Calculated properties

* Ca4Ni6SO16 in Fmm2, no. 42: r2SCAN magnetic moment per atom 0.00 Bohr magnetons per atom